{"compound": "Fe2PdPt5", "space_group": "Fmmm", "method": "SevenNet-l3i5 (machine-learned potential)", "incompressibility [GPa]": 232}
{"compound": "ordered In0.25Ga0.75Sb", "space_group": "P-43m", "method": "PET-MAD-S 1.6+D3(BJ) (machine-learned potential)", "incompressibility [GPa]": 48}
{"compound": "In4Sb3As", "space_group": "P-43m", "method": "GGA-PBEsol", "incompressibility [GPa]": 45}
{"compound": "CoAgAl2", "space_group": "P4/mmm", "method": "PET-OMat-S (machine-learned potential)", "incompressibility [GPa]": 115}
{"compound": "BeSnP2", "space_group": "I-42d", "method": "r2SCAN+D3(BJ)", "incompressibility [GPa]": 82}
{"compound": "Ba2FeTaO6", "space_group": "P4/mmm", "method": "SevenNet-l3i5 (machine-learned potential)", "incompressibility [GPa]": 144}
{"compound": "SnSi2Ge3", "space_group": "I-4m2", "method": "PET-OMAD-S (machine-learned potential)", "incompressibility [GPa]": 64}
{"compound": "Ba2TiRuO6", "space_group": "P4/mmm", "method": "SevenNet-0 (machine-learned potential)", "incompressibility [GPa]": 150}
{"compound": "Rb2KB2Ta3O12", "space_group": "Amm2", "method": "SevenNet-l3i5+D3(BJ) (machine-learned potential)", "incompressibility [GPa]": 157}
{"compound": "Th4AsP3", "space_group": "Im-3m", "method": "GGA-PBEsol", "incompressibility [GPa]": 113}
{"compound": "cubic CdF2", "method": "r²SCAN", "incompressibility [GPa]": 113, "experiment": "bulk modulus 105.4 GPa (fluorite, 295 K, adiabatic, ultrasonic pulse)"}
{"compound": "Sn4S4Te3Se", "space_group": "P3m1", "method": "PET-MAD-S 1.6+D3(BJ) (machine-learned potential)", "incompressibility [GPa]": 31}
{"compound": "GaVC2", "space_group": "R3m", "method": "GGA-PBEsol", "incompressibility [GPa]": 176}
{"compound": "In6TeSe2S3", "space_group": "Cm", "method": "PET-MAD-S 1.6+D3(BJ) (machine-learned potential)", "incompressibility [GPa]": 29}
{"compound": "Ti3Cr2N5", "space_group": "C2/m", "method": "PET-OMat-S (machine-learned potential)", "incompressibility [GPa]": 226}
{"compound": "ordered Sn0.5Si0.5O2", "space_group": "P21", "method": "SevenNet-0 (machine-learned potential)", "incompressibility [GPa]": 29}
{"compound": "δ-HfN", "method": "r²SCAN", "incompressibility [GPa]": 284, "experiment": "bulk modulus 260 GPa"}
{"compound": "Na3PN2O6", "space_group": "Imm2", "method": "SevenNet-0 (machine-learned potential)", "incompressibility [GPa]": 20}
{"compound": "InGaNAs", "space_group": "P3m1", "method": "PET-OMAD-S (machine-learned potential)", "incompressibility [GPa]": 88}
{"compound": "ordered Si0.75Ge0.25", "space_group": "P-4m2", "method": "GGA-PBEsol", "incompressibility [GPa]": 87}
{"compound": "TiMoSi2", "space_group": "Pmn21", "method": "SevenNet-l3i5 (machine-learned potential)", "incompressibility [GPa]": 170}
{"compound": "In2GaAlSb2As2", "space_group": "Pmm2", "method": "PET-OMat-S (machine-learned potential)", "incompressibility [GPa]": 47}
{"compound": "AuSbO4", "space_group": "C2/c", "method": "MACE-MPA-0+D3(BJ) (machine-learned potential)", "incompressibility [GPa]": 36}
{"compound": "ordered NbMo1.5W0.5", "space_group": "P3m1", "method": "PET-MAD-S 1.6 (machine-learned potential)", "incompressibility [GPa]": 171}